DFT results

HSE06 gives Na5AuBr4 [C2/m] a mean interatomic distance between bromine and its 6 nearest neighbouring atoms of 2.994 Å.